| Formula | Symmetry | System | Functional | Formation enthalpy [eV] |
|---|---|---|---|---|
| Ba₇Nb₄O₂₄RbSc₄ | No. 115 | neutral vacant oxygen site (Va_O), O-rich | r2SCAN meta-GGA | 0.18 |
| HfMnO₃ | No. 161 | neutral vacant oxygen site (Va_O), O-rich | r²SCANh | 6.55 |
| FeIr₂Mg | No. 225 | neutral vacant iridium site (Va_Ir), Ir-rich | r2SCAN meta-GGA | 1.65 |
| Fe₃Si₆Y₂ | No. 164 | neutral vacant iron site (Va_Fe), Fe-rich | r2SCAN meta-GGA | 1.14 |
| Ga₃Ni₂ | No. 8 | neutral vacant nickel site (Va_Ni), Ni-rich | r2SCAN meta-GGA | 0.08 |
| Bi₂MnY | No. 164 | neutral vacant manganese site (Va_Mn), Mn-rich | r2SCAN meta-GGA | 1.36 |
| Al₂O₄V | No. 74 | neutral vacant oxygen site (Va_O), O-rich | r2SCAN meta-GGA | 5.79 |
| MnN₃Ti₂ | No. 139 | neutral vacant nitrogen site (Va_N), N-rich | r2SCAN meta-GGA | 0.81 |
| MoN₃Nd | No. 161 | neutral vacant nitrogen site (Va_N), N-rich | r2SCAN meta-GGA | 1.24 |
| Al₇AsMn₁₂O₄₈Si₁₁Zn | No. 1 | neutral vacant oxygen site (Va_O), O-rich | r²SCAN+U | 2.16 |
| Bi₂Mg₅Te₂ | No. 115 | neutral vacant tellurium site (Va_Te), Te-rich | r²SCAN+rVV10 | 3.96 |
| CN₃Zr₄ | No. 166 | neutral vacant nitrogen site (Va_N), N-rich | r2SCAN meta-GGA | 3.44 |